First-principles data

formula	symmetry	method	result
Ti6Sb2P	P-62m	DFT-r2SCAN	stiffness matrix element C11 212 GPa; stiffness matrix element C12 105 GPa; stiffness matrix element C13 91.3 GPa; stiffness matrix element C33 185 GPa; stiffness matrix element C44 75.1 GPa
monoclinic YTa6C3S6	C2/m, no. 12	DFT-r2SCAN	stiffness matrix element C11 256 GPa; stiffness matrix element C12 68.4 GPa; stiffness matrix element C13 65.6 GPa; stiffness matrix element C22 255 GPa; stiffness matrix element C23 65.5 GPa; stiffness matrix element C33 190 GPa